RbHS [P21/m], on the lattice of KHS; HSE06@PBE; theoretical bandgap energy 4.53 eV
SnGe [P63mc]; GFN1-xTB (tight binding); frequency of the lowest Γ-point optical mode (negative values denote imaginary frequencies) 28.05 cm-1